rev-vdW-DF2 run on Mg3Hf3NiPd5 (Cmm2), at 16 GPa finished: calculated band gap = 0.0 eV
SOGGA run on Zr₂Lu₃YP₆ (Amm2), +1.5% biaxial strain parallel to (010) finished: calculated band gap = 0.0 eV
LAK run on Cd₂SeO (P4̄m2) (remark: doubtful: so small a gap may close between the k-points) finished: calculated band gap = 0.0 eV
LDA (VWN) run on SrCaPt3Zn (R3m), +1.5% uniaxial strain along [1-100] finished: calculated band gap = 0.0 eV
GGA-PBEsol run on Al₂BPAs₂ (P3m1), under 6 GPa pressure finished: calculated band gap = 0.3 eV
MVS run on AlZrSe (P4/nmm), using the ZrGaSe cell parameters finished: calculated band gap = 0.0 eV
HSE run on MoTiTa₂Si₄ (Pmm2) finished: calculated band gap = 0.0 eV
HSE run on Ti₂GeO (R3m) finished: calculated band gap = 0.0 eV